Simulation summary

DFT-HSE06 predicts that In4AsP3 (Pmn21) has a calculated band gap of 1.2 eV.
r2SCAN+U predicts that BaCu2GeO4 (I41/acd) has a bulk modulus of 70 GPa.
DFT-r2SCAN predicts that Ni2Cu4Ga6Al3(109) (P4/mmm) (without spin polarization) has a surface energy of 1.2 J/m².
DFT-r2SCAN predicts that YMg2 (Fd-3m) has a spin polarisation of the current, negative for the minority spin of 0.00 %, a lowest plasma frequency of any direction of 3.77 eV, a highest plasma frequency of any direction of 3.77 eV, a resistivity times mean free path of 13.6 10⁻¹⁶ Ω m², a resistivity times mean free path, along the best axis of 13.6 10⁻¹⁶ Ω m² and a resistivity times mean free path, along the worst axis of 13.6 10⁻¹⁶ Ω m².
r2SCAN+DMFT at 600 K with a fixed double counting gives YCoSn (Pnma) (double counting: fixed, bands: r2scan, kelvin: 600) a resistivity's change with a tenth of the assumed scattering rate of 74 %.
r2SCAN+U gives CeVO3 (P21/m) a calculated band gap of 0.0 eV.
r2SCAN+rVV10 gives Tl2O (R-3m) a density of 10.40 g/cm³, an energy above competing phases of -84 meV/atom and a cohesive energy of 3.20 eV/atom. Measurements on Tl2O (R-3m) find a density of 10.45 g/cm³ and a cohesive energy of 2.69 eV per atom (heats of formation).
DFT-r2SCAN gives MgZn3Sb4 (P21) a formation energy of -0.1 eV per atom.
r2SCAN+rVV10 predicts that Y3S4 (I-43d) has a volume of 20 Å³ per atom.
DFT-r2SCAN gives BeAlAsTe (Pmn21) a magnetic moment of 0.0 μB per atom.
DFT-r2SCAN predicts that ZnAl4As4Se (R3m) has a formation energy of -0.7 eV per atom.
HSE06+D3 gives C12H10 (P21/c) a formation energy of 0.0 eV per atom.
HSE06+D3 predicts that BSe (P-3m1) has a volume of 16 Å³ per atom.
Meep, on r2SCAN+U predicts that CCTO (CaCu3Ti4O12) (gap: own, wavelength: 248, period: 100, width: 30, height: 150) has a wire-grid extinction ratio at 248 nm of 24.6 dB and a wire-grid transmittance at 248 nm of 45 %.
r2SCAN+rVV10 gives the (11-2) surface of LaInBiSb (P21/m) a work function of 3.9 eV.
strained cells' levels (r2SCAN, without spin-orbit coupling) gives CuHg2AlTe4 (Pmn21) a holes' deformation potential of 2.3 eV.